{"formula": "amorphous phase of In-Ga-Zn-O with 5:1:6 cation stoichiometry", "case": "O atom (neighbours Ga at 1.85 Å (which has 4 O), Zn at 1.94 Å (4 O), In at 2.14 Å (6 O)), non-defective cell, melt-quench realization 7", "xc": "r2SCAN", "remark": "not checked against measurements; a learned potential made the glass", "O 1s XPS binding energy shift (initial-state approximation) referenced to the mean of all O sites in the defect-free film [eV]": -0.10}
{"formula": "amorphous oxide of In and Zn in the atomic ratio 2:1", "case": "O atom (bonded to 3 In; to 3 In and 1 Zn without the defect; 1.87 Å from the defect) at an O vacancy (charge +2; the missing O was bonded to 3 In; nearest metals In at 2.1 Å, In at 2.5 Å, In at 2.8 Å, Zn at 3.0 Å and Zn at 3.3 Å)", "xc": "r2SCAN", "remark": "not checked against measurements; a learned potential made the glass; includes a lasting rearrangement of the glass; without the cell's charged background, about 0.2 eV higher per unit of positive charge; with the core hole its sign may differ", "O 1s XPS binding energy shift (initial-state approximation) referenced to the mean of all O sites in the defect-free film [eV]": 0.33, "O 1s BE shift (initial state only, same atom, defective minus pristine) [eV]": 0.33}
{"formula": "a-Ga2O3", "case": "O atom (bonded to 3 Ga; 3.54 Å from the defect) at interstitial H (charge -1; as a hydroxyl; nearest metals Ga at 2.5 Å, Ga at 2.5 Å, Ga at 2.7 Å, Ga at 3.2 Å and Ga at 3.2 Å)", "xc": "r2SCAN", "remark": "not checked against measurements; a learned potential made the glass; metals trap two of the electrons; without the cell's charged background, about 0.2 eV higher per unit of positive charge; with the core hole its sign may differ", "O 1s XPS binding energy shift (initial-state approximation) referenced to the mean of all O sites in the defect-free film [eV]": 0.01, "O 1s BE shift (initial state only, same atom, defective minus pristine) [eV]": 0.02}
{"formula": "amorphous In-Ga oxide (In:Ga = 2:1)", "case": "O atom (bonded to 3 In and 1 Ga; 3.04 Å from the defect) at interstitial H (charge -1; as a hydroxyl; nearest metals In at 2.1 Å, In at 2.4 Å, In at 2.4 Å, In at 2.7 Å and In at 2.8 Å)", "xc": "r2SCAN", "remark": "not checked against measurements; a learned potential made the glass; the structure isn't a minimum in HSE06; it may ionize in a larger cell; metals trap two of the electrons, and in HSE06 such forms are almost never as stable as charge +1; without the cell's charged background, about 0.2 eV higher per unit of positive charge; with the core hole its sign may differ", "O 1s XPS binding energy shift (initial-state approximation) referenced to the mean of all O sites in the defect-free film [eV]": 0.44, "O 1s BE shift (initial state only, same atom, defective minus pristine) [eV]": -0.16}
{"formula": "amorphous phase of In-Ga-Zn-O with 2:3:1 cation stoichiometry", "case": "O atom (bonded to 1 In, 1 Ga and 2 Zn; 3.94 Å from the defect) at interstitial H (charge -1; as a hydroxyl; nearest metals In at 2.6 Å, In at 2.7 Å, In at 2.7 Å, In at 2.8 Å and In at 2.9 Å)", "xc": "r2SCAN", "remark": "not checked against measurements; a learned potential made the glass; it may ionize in a larger cell; metals trap two of the electrons, and in HSE06 such forms are almost never as stable as charge +1; includes a lasting rearrangement of the glass; without the cell's charged background, about 0.2 eV higher per unit of positive charge; with the core hole its sign may differ", "O 1s XPS binding energy shift (initial-state approximation) referenced to the mean of all O sites in the defect-free film [eV]": 0.10, "O 1s BE shift (initial state only, same atom, defective minus pristine) [eV]": 0.00}
{"formula": "amorphous In-Ga-Zn oxide (In:Ga:Zn = 3:2:1)", "case": "O atom (bonded to 2 Ga and 1 Zn; 3.05 Å from the defect) at interstitial H (charge -1; as a hydroxyl; nearest metals Zn at 2.2 Å, Zn at 2.4 Å, Zn at 2.5 Å, In at 3.0 Å and In at 3.1 Å)", "xc": "r2SCAN", "remark": "not checked against measurements; a learned potential made the glass; the structure isn't a minimum in HSE06; it may ionize in a larger cell; metals trap two of the electrons, and in HSE06 such forms are almost never as stable as charge +1; without the cell's charged background, about 0.2 eV higher per unit of positive charge; with the core hole its sign may differ", "O 1s XPS binding energy shift (initial-state approximation) referenced to the mean of all O sites in the defect-free film [eV]": 0.34, "O 1s BE shift (initial state only, same atom, defective minus pristine) [eV]": -0.12}
{"formula": "amorphous oxide of Ga and Zn in the atomic ratio 2:1", "case": "O atom (bonded to 3 Ga; 3.52 Å from the defect) at an O vacancy holding one H (charge +1; as H on metal; the missing O was bonded to 3 Ga; nearest metals Ga at 1.7 Å, Ga at 2.1 Å, Ga at 3.0 Å, Ga at 3.0 Å and Zn at 3.1 Å)", "xc": "r2SCAN", "remark": "not checked against measurements; a learned potential made the glass; without the cell's charged background, about 0.2 eV higher per unit of positive charge; with the core hole its sign may differ", "O 1s XPS binding energy shift (initial-state approximation) referenced to the mean of all O sites in the defect-free film [eV]": 0.73, "O 1s BE shift (initial state only, same atom, defective minus pristine) [eV]": -0.09}
{"formula": "amorphous phase of In-Ga-Zn-O with 1:1:2 cation stoichiometry", "case": "O atom (bonded to 2 In and 2 Zn; 2.84 Å from the defect) at interstitial H (charge -1; as H on metal; nearest metals Ga at 1.7 Å, Zn at 2.2 Å, In at 2.2 Å, Zn at 2.8 Å and In at 3.1 Å)", "xc": "r2SCAN", "remark": "not checked against measurements; a learned potential made the glass; usually not the lowest form at this charge; without the cell's charged background, about 0.2 eV higher per unit of positive charge; with the core hole its sign may differ", "O 1s XPS binding energy shift (initial-state approximation) referenced to the mean of all O sites in the defect-free film [eV]": -0.34, "O 1s BE shift (initial state only, same atom, defective minus pristine) [eV]": -0.06}